Q: What does mBEEF give for Ta2Pd4Ag2Hg in Cm, No. 8?
A: The electronic density of states near the Fermi level (within about 0.4 eV) is 0.459 states/eV per atom.

Task: estimate the r2SCAN meta-GGA result for a MgScZrIr(110) slab in F-43m, No. 216 (14.1 Å slab) (remark: doubtful: the cells may differ in a second way, such as a distortion that only some of them made, so their differences needn't come from the stated change).
Answer: work function 3.09 eV

Q: What does r2SCAN meta-GGA give for a neutral La vacancy (site 1 of 2) in La3ScSn12 in P4/mmm, No. 123 (vs. pure elements, 32 atoms/cell) (remark: doubtful)?
A: The defect formation enthalpy ΔHf is 2.88 eV.

Q: What does HSE06 hybrid DFT give for a slab model of the (100) surface of Hf4Se (roughly 8 Å in thickness, outermost Hf sites occupied by Zr)?
A: The electronic density of states near the Fermi level (within about 0.2 eV) is 0.749 states/eV per atom.

Task: estimate the PET-OMat-S (machine-learned potential) result for a S substitutional on Se (site 1 of 4) in ZrSn3Se8 in P-1, No. 2 (1/16 substitution) (remark: doubtful: it includes the strain energy of another functional's geometry).
Answer: ΔE_sub -0.12 eV

Q: What does r2SCAN meta-GGA give for Y3Sb2S in P-3m1?
A: The formation energy from the elements is -1.67 eV/atom.

Q: What does HSE06 hybrid DFT give for a Cl substitutional on O in Bi2O2Te in I4/mmm, No. 139 (1/10 substitution)?
A: The computed widest band gap in the vicinity of the Fermi level is 0.514 eV and the computed ε(lowest unoccupied) − ε(highest occupied) is 0.000 eV.

Task: estimate the HSE06 hybrid DFT result for Au substituting for Mg in MgHgZn4Te6 in P3m1 (1 in 4).
Answer: computed ε(lowest unoccupied) − ε(highest occupied) 0.000 eV